Simulation summary

With r2SCAN meta-GGA, we obtain for gallium phosphide (GaP) in F-43m (in tension along [100], other stresses relaxed) a true stress σ at a tensile strain of 30% of 27.9 GPa, a true stress σ at a tensile strain of 32.5% of 28.3 GPa, a true stress σ at a tensile strain of 35% of 28.3 GPa and a true stress σ at a tensile strain of 37.5% of 27.6 GPa.

With r2SCAN+rVV10, we obtain for Pt_2 cluster on the clean W-terminated WC(0001) surface (lowest flat-lying form) a d$_{min}$(Pt-Pt) in the cluster of 2.92 angstrom, a minimum distance to surface W atoms of 2.55 angstrom, a Bader net charge on the supported cluster (positive = electron-deficient) of -1.50 e, a Hirshfeld net spin population N↑ − N↓ of the cluster of 0.0 μ_B and a binding energy of the cluster to the surface, relative to the free cluster in the same frozen geometry (positive if bound) of 11.42 eV.

Calculations on the first transition state in the aqueous cleavage of the Si-C bond of Si(OH)3-C2H5 (a cluster model of a low-k film, as made or after a plasma) by water (3 further explicit waters, in pure water, dissociative path; at this point: Si-C breaks and 3 H transfers) with B3LYP-D4/C-PCM yield a Si–C_LG distance (LG: leaving group) of 2.045 angstrom and an imaginary-mode frequency ν$_{i}$ (magnitude) of 1056 cm^-1.

With DFT (PBEsol), we obtain for polar orthorhombic HfO$_{2}$ (space group Pca2₁) ((111) film at +1% biaxial strain, uniform polarization reversal through the tetragonal structure) (remark: not checked against measurements) a ferroelectric switching energy barrier of 75.2 meV per formula unit and a half the switched polarization along c of 52.1 μC/cm².

With r2SCAN+rVV10, we obtain for the etch step (*Si)2SiF2 + H2O(g) → (*Si)SiF2(OH) + *SiH (H2O breaking the Si-Si back bond; once the site has reacted with 1 F2) on Si(111):F (1 F per top Si) (1.15 nm² cell) (remark: an adsorbed atom starts beneath the surface; the saddle covers only a later part of the step) a ZPE correction to the activation energy from the adsorbed state of 0.01 eV and a ZPE(TS) − ZPE(separated reactants) of 0.08 eV.

Calculations on interstitial H in a non-crystalline In-Ga-Zn mixed oxide (In:Ga:Zn = 2:1:1 by moles of metal) (171-atom sample no. 3) with HISS + transition-state theory with r2SCAN prefactors (remark: a learned potential made the glass; the activation energy is too high, to judge by measurements; the highest saddle's energy is only estimated) yield a log₁₀(D / cm² s⁻¹) in charge state +1 at 100 °C of -21.8, a log₁₀(D / cm² s⁻¹) in charge state +1 at 200 °C of -17.1, a log₁₀(D / cm² s⁻¹) in charge state +1 at 300 °C of -14.1 and a log₁₀(D / cm² s⁻¹) in charge state +1 at 400 °C of -12.0.

Calculations on one Xe atom in amorphous SiO$_{2}$ containing one OH for every six silicon atoms (simulated as Si$_{36}$O$_{75}$H$_{6}$) (at one cell's lowest site, centred 3.49 Å from the nearest atom of the undisturbed glass, closest contact Xe to O 3.56 Å, at rest) with r2SCAN+rVV10 (remark: the glass is a bond-switching model) yield a highest harmonic frequency of the guest (host atoms fixed) of 50 cm^-1, a 2nd highest harmonic vibrational wavenumber of the guest in the rigid glass of 40 cm^-1 and an ω$_{harm}$ of the guest (3rd highest mode, fixed host) of 20 cm^-1.

Calculations on the product complex (PC) for the ligand exchange Al(CH$_{3}$)$_{2}$Cl(g) + Al(C$_{2}$H$_{5}$)$_{3}$(g) → Al(C$_{2}$H$_{5}$)(CH$_{3}$)$_{2}$(g) + Al(C$_{2}$H$_{5}$)$_{2}$Cl(g) (singlet) with ωB97X-D3(BJ) yield a distance between the Al and Cl atoms that become bonded in the reaction of 2.30 angstrom and an aluminum-chlorine bond order from Mayer analysis for the bond that the reaction forms of 0.61.

With r2SCAN meta-GGA, we obtain for a Ga atom (with a share of the trapped electrons; neighbours O at 1.86, 1.96, 2.01 and 2.14 Å; nearest metal In at 2.91 Å; 1.93 Å from the defect) at an O vacancy (charge 0; the missing O was bonded to 1 In and 3 Ga; nearest metals In at 1.8 Å, Ga at 1.9 Å, Ga at 2.3 Å, Ga at 2.3 Å and Ga at 3.2 Å) in a-In-Ga-O (cation ratio In:Ga = 1:2) (remark: a learned potential made the glass) an excess s-electron population in the atomic sphere over that of the same atom in the absence of the defect of 0.05.

With B2GP-PLYP-D3(BJ)//ωB97X-D3(BJ), we obtain for the gas-phase dissociative ionization e⁻ + Zr(NH2)2(NMe2)2 → Zr(NH2)2(NMe2)⁺ + NMe2 + 2 e⁻ (remark: not checked against measurements) a thermochemical threshold at 0 K of 9.30 eV.

Calculations on O on N's site in free-standing monolayer h-BN with HSE06 hybrid DFT (remark: such sites, shapes and spins missed their lab check) yield a net spin polarization N_↑ − N_↓ in the +1 charge state of 0.0 μ_B, a nearest-neighbour O–B distance in charge state +1 of 1.49 angstrom, a Bader charge on O (q = +1) of -1.64 e, a net spin polarization N_↑ − N_↓ in the 0 charge state of 1 μ_B, a nearest-neighbour O–B distance in charge state 0 of 1.44 angstrom and a Bader charge on O (q = 0) of -1.66 e.

With r2SCAN+rVV10//rev-vdW-DF2, we obtain for the reaction Zn(C2H5)2* + MoO2F2* → Zn(C2H5)2F* + MoO2F* on Mo(110) (remark: the same calculation in rev-vdW-DF2 missed its lab check; a lower path, on which other bonds change too, may exist; only an estimate, as no saddle converged) a reaction barrier referenced to the separately adsorbed reactants of 0.66 eV.

With r2SCAN+rVV10 on rescaled r2SCAN geometries, we obtain for an interstitial S atom in titanium nitride (TiN) in Fm-3m (most stable site, S takes a site of N and pushes that atom out, S next to 6 Ti and 6 N, host N displaced off the lattice sites, S taken from H2S with release of H2) (remark: not checked against measurements; the small cell strains the interstitial, raising its energy) an E$_{sol}$ (no ZPE) of 7.49 eV and a ZPE-corrected solution energy (ZPE from r2SCAN) of 7.43 eV.

Calculations on a C atom (bonded to 3 H and C; one of 2 alike) of intact adsorbed AlMe2(OiPr) on (0001) face of low quartz (α-SiO$_{2}$), terminated by geminal silanols at 9.7 per nm² (coverage 0.70 per nm²) with HSE06 ΔSCF on r2SCAN+rVV10 geometries (remark: its lab check passed, but had no case like this) yield a C 1s binding energy (referenced to the vacuum level of the adsorbate-free surface, calibrated to one measured line) of 289.84 eV.

With DD-r2SCAN + one-dimensional multiphonon theory with HSE06 coupling, we obtain for Ga at the Al position in corundum (alumina) (net spin 1 μB at charge +1 and 0 μB at charge 0) (remark: from an extrapolated curve; such values missed their lab check badly, and real capture can be far faster) a direct NMP hole capture cross section, 300 K, charge state 0 of 8.7e-15 cm².

Calculations on Si-terminated C11b MoSi2(112) with a flat, clean surface (cut with its top layer 0.65 Å above the next (Mo) layer, primitive surface cell) with r2SCAN meta-GGA (remark: not checked against measurements) yield an interband reflection fraction for electrons of 0.03.

With PBEsol (partly with r2SCAN force constants) + T-matrix and Boltzmann transport, we obtain for As at the Zn position in wurtzite zinc oxide in P6$_{3}$mc (charge +3, no free-carrier scattering, averaged over directions) (remark: the same calculation in r2SCAN missed its lab check on dopants that give free carriers; the defect's scattering is probably a little low) a κ$_{ph}$ (T = 300 K, n$_{def}$ = 1 × 10¹⁷ cm⁻³) of 46.3 W/mK, a 300 K lattice thermal conductivity at a defect density of 1E18 cm-3 of 45.7 W/mK, a phononic thermal conductivity at room temperature with 1 × 10¹⁹ defects per cubic centimetre of 41.1 W/mK, a κ$_{latt}$(300 K) at a defect concentration of 1×10²⁰ cm⁻³ of 25.7 W/mK and a k$_{L}$ (300 K, defect conc. 1e21 cm⁻³) of 10.4 W/mK.

Calculations on the gas-phase dissociative electron attachment e⁻ + Si(allyl)H3 → SiH3 + allyl⁻ with CCSD(T)//ωB97X-D3(BJ) (remark: not checked against measurements) yield a thermochemical threshold at 0 K of 2.59 eV.

With LAK on r2SCAN geometries, we obtain for an In atom (bonded to 5 O and 1 H; to 5 O without the defect; 2.10 Å from the defect) at interstitial H (charge -1; as H on metal; nearest metals In at 1.9 Å, In at 1.9 Å, In at 2.1 Å, In at 3.0 Å and In at 3.2 Å) in a-In-Zn-O (cation ratio In:Zn = 5:1) (remark: such values missed their lab check, which had only other elements; a learned potential made the glass; usually not the lowest form at this charge) a nuclear quadrupole interaction constant C_Q(¹¹⁵In) of 179 MHz.

Calculations on one Sb atom on free-standing monolayer h-BN with a 21.8° tilt boundary of pentagons and heptagons, with N-N bonds with RPBE on r2SCAN+rVV10 geometries (remark: the same calculation in r2SCAN+rVV10 missed its lab check) yield a binding energy at the most stable site, relative to the free atom (positive = bound) of 0.77 eV, a transition-state energy relative to the isolated atom, for passage through the sheet of 2.94 eV, a lowest-energy-site energy with respect to an adatom on the pristine monolayer of -0.89 eV and a saddle-point energy for permeation through the sheet, relative to an adatom on the pristine sheet of 2.83 eV.

With PBE0-D3(BJ)//ωB97X-D3(BJ), we obtain for the gas-phase dissociative ionization e⁻ + TaCl3(OMe) → TaCl3⁺ + OCH3 + 2 e⁻ (remark: not checked against measurements) a thermochemical threshold at 0 K of 11.94 eV.

Calculations on gaseous CrCl2 (name: chromium dichloride) with B2GP-PLYP-D3(BJ)//ωB97X-D3(BJ) (remark: not checked against measurements; spin-contaminated) yield an IE_v of 10.20 eV.

With r2SCAN+rVV10, we obtain for a shorted SrMoO$_{3}$(001)/PbZr$_{0.5}$Ti$_{0.5}$O$_{3}$(001)/SrMoO$_{3}$(001) MFM stack (tetragonal P4mm ferroelectric, MoO$_{2}$ electrode termination) (17 cation planes thick, ending in PbO, ordered alloy, cubic perovskite SrMoO3 strained to fit the film, abrupt single-domain model, planes counted from the interface that the polarization points away from) (remark: not checked against measurements) an out-of-plane polar off-centering of cations relative to anions in cation plane 13 of 0.43 angstrom, an out-of-plane polar off-centering of cations relative to anions in cation plane 14 of 0.31 angstrom, an out-of-plane polar off-centering of cations relative to anions in cation plane 15 of 0.39 angstrom, an out-of-plane polar off-centering of cations relative to anions in cation plane 16 of 0.26 angstrom and an out-of-plane polar off-centering of cations relative to anions in cation plane 17 of 0.35 angstrom.

Calculations on the dissociation of AlH$_{2}$(NCO)⁺ into AlH$_{2}$⁺ and NCO in the gas phase with ωB97M-V//ωB97X-D3(BJ) (remark: not checked against measurements) yield a dissociation energy D_0 of 1.82 eV.

Calculations on a C atom (in C2H4; bonded to 2 H and C, and to N of the surface) of reacted C2H4 (inserted into a surface Si-N bond) on amorphous Si$_{3}$N$_{4}$ (NH$_{2}$: 4.3 nm⁻², NH: 4.3 nm⁻²) (coverage 0.86 per nm²) with r2SCAN+rVV10 (remark: one small patch, and a learned potential made the glass; the surface is metastable, as it has a lower form; other products may be lower) yield a shortest C-H bond distance of 1.08 angstrom, a longest C–H bond of 1.09 angstrom, a carbon–carbon bond length of 1.52 angstrom, an adsorbate–surface C–N bond length of 1.49 angstrom and a Δz above the uppermost heavy atom of the adsorbate-free surface of -1.1 angstrom.

Calculations on AuCu3-type LuPd$_{3}$ with r2SCAN + Boltzmann transport with electron-phonon scattering (remark: this method missed its lab check) yield a phonon-limited electrical resistivity at 295 K of 9.08 μΩ·cm and an electron mean free path λ at 295 K, from the ρλ product and the phonon-limited resistivity of 14.8 nm.

Calculations on the reaction Si-H + H2S → Si-SH + H2 of one molecule with one Si-H bond in a-SiCN:H with 39 at.% H (modeled as Si$_{36}$N$_{22}$C$_{28}$H$_{54}$) (at one 1.5 Å bond picked for a low product, with the attacked Si bonded to 1 H, 1 N and 2 C, and the leaving H to 1 Si, at the transition state) with r2SCAN+rVV10 (remark: the glass is a bond-switching model) yield an imag. freq. (rest of host fixed) of 897 cm^-1, a Si–H distance for the scissile bond (attacked to departing atom) of 1.73 angstrom, an interatomic distance from the attacked Si center to the S of the reacting molecule of 2.93 angstrom, an interatomic distance between the reacting molecule's S and the migrating H of 1.71 angstrom and a distance between the leaving H and the transferred H of 0.94 angstrom.

Calculations on shear displacement of 1/2[1-10] across the (111) slip plane in zinc sulfide (ZnS) in F-43m (in the shuffle set, with 2×10²⁰ free holes per cm³) with LDA on r2SCAN geometries (remark: not checked against measurements) yield an unstable stacking fault energy γ$_{usf}$ with in-plane relaxation also allowed of 868 mJ/m².

With DFT (PBEsol), we obtain for amorphous Al$_{2}$Y (a-Al$_{2}$Y) (melt-quenched) (remark: a learned potential made the glass) a typical nearest-neighbour Y–Y separation of 3.48 angstrom, a typical interatomic distance from yttrium to the closest aluminum of 2.96 angstrom and a typical nearest-neighbour Al–Al separation of 2.63 angstrom.

Calculations on La-substituted m-phase HfO$_{2}$ (P21/c) with a La cation fraction of 6.25% and a compensating O-vacancy fraction of 1.56% (stress-free, one quasi-random Hf30La2O63 cell) with HSE06 hybrid DFT (remark: not checked against measurements) yield a smallest pseudocubic lattice constant of 5.155 angstrom, a median of the three pseudocubic lattice parameters of 5.216 angstrom and a longest pseudocubic lattice constant of 5.325 angstrom.

Calculations on the gas-phase ligand exchange ZrF4 + AlH3 → ZrHF3 + AlH2F with collision-limit rate theory on PW6B95-D3(BJ)//ωB97X-D3(BJ) (remark: not checked against measurements; no saddle was found, and the real rate may be far lower; the pair may be trapped as a complex) yield an upper-bound log₁₀[k$_{∞}$(100 °C)/(cm³ molec⁻¹ s⁻¹)] of -12.7, an upper-bound log₁₀[k$_{∞}$(200 °C)/(cm³ molec⁻¹ s⁻¹)] of -11.7, an upper-bound log₁₀[k$_{∞}$(300 °C)/(cm³ molec⁻¹ s⁻¹)] of -11.0 and an upper-bound log₁₀[k$_{∞}$(400 °C)/(cm³ molec⁻¹ s⁻¹)] of -10.6.

Calculations on an In atom (bonded to 5 O at 2.07 to 2.31 Å) in amorphous multicomponent oxide with In, Ga and Zn cations in a mole ratio of 10:1:1 (defect-free, quenched sample 4) with r2SCAN with semicore states (remark: such values missed their lab check, which had only other elements; a learned potential made the glass) yield a nuclear quadrupole interaction constant C_Q(¹¹⁵In) of -175 MHz.